HSE06-D3(BJ)//r²SCAN+rVV10 gives the reaction Al(NMe2)2* + F* → Al vacancy + AlF(NMe2)2(g) at a top Al atom (originally bonded to 5 F) on five-coordinate site of α-AlF3(01-12) (surface area of 1.92 nm² per cell) (remark: not checked against measurements; a state may be metastable) a desorption energy of the etch product of 4.30 eV.